DFT results

compound  space group  case  method  remark  result
interstitial H atom near the interface of Al2O3 with Al0.25Ga0.75N(0001)  -  4.6 Å into the Al0.25Ga0.75N from interface 1, the Ga face, (0001), of Al0.25Ga0.75N against Al2O3, bonded to 1 N at charge +1, bonded to 1 Al + 2 Ga at charge -1  TASK  one site in one model; a metastable level in HSE06; the H stays a proton, with its electrons on the stack's own atoms; its depth differs with its charge; the same calculation in HSE06 missed its lab check  E_t − E_v (0/-1), Al0.25Ga0.75N 1.40 eV
alpha-Al2O3  R-3c  Ag on Al's site, in its lowest form at each charge  HSE06  not checked against measurements  relaxation volume in charge state -1 with the Fermi level at the valence band maximum 11.8 Å3; V_rel (q = -1, E_F = CBM) 3.5 Å3
gallium phosphide  F-43m  beryllium on a gallium site at an antiphase domain boundary lying on (110), after in-plane sliding from the ideal configuration, defect charge -1, with respect to the same defect in the bulk  PBEsol on rescaled r2SCAN geometries (VASP)  not checked against measurements  site energy at 0.9 Å from the fault center with 3 P and 1 Ga neighbors 0.262 eV; site energy at 2.9 Å from the fault center with 4 P neighbors 0.027 eV; site energy at 4.9 Å from the fault center with 4 P neighbors -0.008 eV
unmodified WO3(001) in the monoclinic phase  -  ordered monolayer of the carboxylic acid C13H10O2 (R-COOH → RCOO* + H*, R = biphenyl-4-yl, H* on a surface anion)  r2SCAN+rVV10 on rev-vdW-DF2 geometries  not checked against measurements; a small difference, which magnifies errors; at one density or more, protons moved, so the layer isn't quite the equation's product  energy change per molecule added on taking the packing density from 1.84 to 3.69 per nm² (negative if energy is released) -2.2 eV
InAs (space group F-43m) doped with 5.6×10²⁰ cm⁻³ S occupying 3.12% of the As sublattice  -  neutral dopant repeated periodically, cell clamped at the dopant-free r2SCAN+rVV10 lattice, SO coupling ignored  LAK on r2SCAN geometries  the same calculation in HSE06 missed its lab check; the sampled k-points may miss some valleys  Fermi energy measured from the top of the valence band 1.754 eV; blue shift of the absorption edge 1.273 eV; electron Drude effective mass 0.258 m_0; intraband plasma frequency 1.72 eV
cobalt disilicide  Fm-3m  cubic fluorite, shear plane (001), shear direction [110], all other σ_ij = 0  PBEsol  -  shear force per unit deformed area at 1.4% shear strain 1.34 GPa; shear force per unit deformed area at 3.5% shear strain 3.33 GPa; shear force per unit deformed area at 7% shear strain 6.39 GPa; shear force per unit deformed area at 10.5% shear strain 8.82 GPa
CHCHCHCHCO* + O* -> CCHCHCHCO* + OH* on Rh (111)  -  -  rev-vdW-DF2  -  stretched C-H bond length in the TS geometry (bond breaking) 1.40 Å; d(H–O) at the transition state for the incipient bond 1.29 Å; ν_imag of the transition state (magnitude, slab frozen) 1717 cm-1; Bader charge on the adsorbate in the transition state (net) -1.21 e; ZPE correction to the forward barrier -0.15 eV
V_N near the interface of SiO2 and Si3N4, with SiO2 on top  -  distance to interface 1 = 1.1 Å, in a-SiO2, Si coordination number 3  HSE06  one site in one model; the defect moves or rebonds away from this site  net spin moment of the cell at charge -1 0.00 μB; shortest Si-Si distance across the vacancy in charge state -1 2.94 Å
IGZO  P2/m  (O(i) + Si(Ga)) complex, Ga and Zn ordered in rows, charge 0, spin 1/2, about C1 symmetry, nucleus: Si with 5 O at 1.70 to 1.74 Å, part of the defect, 1.7 Å from the atom with the most spin  HSE06  this charge is never the stable one  N↑ − N↓ in the atom's Voronoi cell -0.013 electrons; l = 0 projected spin population in the atom's PAW sphere -0.004 electrons; spin-up minus spin-down p occupation in the atom's PAW sphere -0.007 electrons; atomic d spin population ρ_d (PAW sphere) -0.003 electrons
bare Mo(110)  -  reaction Mo(CO)6 → Mo(CO)5* + CO* at a full inhibitor layer of trimethoxy(phenyl)silane (bound by SiPh(OMe)3 → SiC9H13O3* + ½ H2; 1.3 per nm²), 1.54 nm² cell, gas at 10 Pa  transition-state theory on rev-vdW-DF2//r2SCAN+rVV10  not checked against measurements; from a constrained structure, not a true saddle; with estimated vibrations  base-10 logarithm of the reverse rate coefficient in s⁻¹ at 250 °C 8.8; log10 of the fraction of impinging molecules that react at 250 °C 0.0
freestanding GaN thin film with (10-10) orientation and 6 cation layers derived from the wurtzite structure (P63mc)  -  2×1 slab, coverage of 2 NH3 per 33 Å² on each face  r2SCAN+rVV10  not checked against measurements; sensitive to the arrangement of H; the k-mesh can miss a band edge  bulk-referenced electron affinity (average of the two surfaces) 3.05 eV
gas-phase silylation Ru(CH3)Cp(CO)2 + SiH4 → Ru(SiH3)(CH3)(CO)2 + CpH  -  -  PW6B95-D3(BJ)//ωB97X-D3(BJ)  not checked against measurements  heat of reaction ΔH at 298 K 178.3 kJ/mol
antipolar orthorhombic (Pbca) HfO2 where V fills 12.5% and charge-compensating vacancies fill 3.12% of the cation sites  -  stress-free, Hf27V4O64 SQS supercell, one configuration  r2SCAN+rVV10  not checked against measurements  pseudocubic lattice parameter, shortest axis 4.942 Å; intermediate pseudocubic lattice parameter 5.037 Å; max(a_pc, b_pc, c_pc) 5.189 Å
gaseous SiClBr3⁻  -  doublet, anion of: tribromochlorosilane  ωB97X-D3(BJ)  -  widest Br–Si–Cl angle 103 degrees
iridium monosilicide  Pnma  H(i), another low-energy site, H with 3 Ir and 2 Si neighbors, 1.75 Å from the nearest ideal Ir lattice position  r²SCAN  -  minimum H-Ir distance 1.86 Å; minimum H-Si distance 2.11 Å
B-substituted wurtzite Ga0.75Sc0.25N (16.7% cation-site substitution)  -  stress-free, Ga28Sc12B8N48 SQS supercell, one configuration  HSE06  not checked against measurements  static dielectric constant perpendicular to c at fixed strain 11.11; ε_∥(0) for E ∥ c at fixed strain 14.03
hydroxylated monoclinic HfO2 (-111) facet with 2.3 terminal OH and 2.3 μ-OH groups per nm²  -  F atom (bonded to Xe, and to Hf of the surface) of intact adsorbed XeF2, coverage = 0.76/nm2  PBEsol ΔSCF on r2SCAN+rVV10 geometries  not checked against measurements; at best metastable, as a reacted form is lower; less sure, as electrons probably drifted into a level that the hole pulls down  F 1s core-level shift with respect to Xe-bound F in gaseous XeF2 -0.89 eV
bare Co(0001) slab  -  reaction [C5H14NSi]* + Hf(NMe2)4 → NMe2* + [C5H14NSi]Hf(NMe2)3* (Hf(NMe2)4 = tetrakis(dimethylamido)hafnium) at a full inhibitor layer of (dimethylamino)trimethylsilane (bound by SiMe3(NMe2) → SiC5H14N* + ½ H2; 2.0 per nm²), supercell area 1.47 nm², p_gas = 10 Pa  transition-state theory on rev-vdW-DF2//r2SCAN+rVV10  not checked against measurements; a structure isn't fully relaxed; from a constrained structure, not a true saddle; with estimated vibrations  log10 of the forward rate constant from the adsorbed state (s⁻¹) at 250 °C -13.2
rutile TiO2 with 1 Si for Ti in 16 formula units  -  stress-free, space group Fmmm  r2SCAN+rVV10  not checked against measurements  mean titanium–ligand distance 1.950 Å; length of the shortest bond to any titanium atom 1.884 Å; Ti effective coordination number 5.9; largest Ti displacement magnitude u_max from ideal positions 0.11 Å; mean silicon–ligand distance 1.810 Å; length of the shortest bond to any silicon atom 1.796 Å
2×1-reconstructed Si(100) surface with each dimer atom capped by a single hydrogen atom  -  reaction Si-H* + SiH3(NSi2H6) → Si-SiH3* + disilazane (ligand exchange on a hydrogen-ended surface), periodic cell with a 1.18 nm² cross section  transition-state theory on r2SCAN+rVV10  not checked against measurements  lg(k/s⁻¹) for passage over the barrier from the adsorbed state at 300 °C -3.1; lg(k/s⁻¹) for passage over the barrier from the adsorbed state at 400 °C -0.9
atomic bromine on the bare RuAl(110) surface  -  adsorbate loading of 1.00 per nm²  r2SCAN+rVV10 in VASP  this method missed its lab check  E_ads (negative for stable adsorption) -3.52 eV; binding energy relative to ½ Br2 (negative = more stable than ½ Br2) -2.37 eV
ruthenium  P63/mmc  silicon on a ruthenium site at a coherent twin boundary (CTB) on (10-12)  r²SCAN  -  net Bader charge on Si at the tighter of the fault-plane sites 0.50 e; shortest Si–neighbor bond length on the tighter site in the fault plane 2.5 Å; Bader charge on Si in the bulk-like region far from the fault 0.34 e; Si nearest-neighbour distance far from the fault plane 2.634 Å; relaxation volume Ω_rel in the bulk-like region distant from the fault -1.0 Å3
reaction TaCp(CO)4(g) + 2 SiHCl3(g) + 9/2 H2(g) → TaSi2(s) + 5/2 C2H4(g) + 4 CO(g) + 6 HCl(g)  -  -  rev-vdW-DF2  this method missed its lab check, putting depositions too far uphill  ΔE_rxn (electronic) 6.96 eV; reaction Gibbs energy at 200 °C with all gaseous species at partial pressures of 1 bar 3.27 eV; reaction Gibbs energy at 300 °C with all gaseous species at partial pressures of 1 bar 2.48 eV; reaction Gibbs energy at 400 °C with all gaseous species at partial pressures of 1 bar 1.72 eV
H-adsorbed Ni(111) (θ = 4.8 H/nm², initially adsorbate-free surface)  -  lateral cell area of 0.62 nm²  r2SCAN+rVV10  from a provisional projection  average back-bond ICOHP to Ni before surface modification (bonds that stay intact, surface Ni that receives 1 added H) -1.09 eV; mean ICOHP per intact Ni–Ni back bond in the modified surface, surface Ni carrying 1 added H -1.02 eV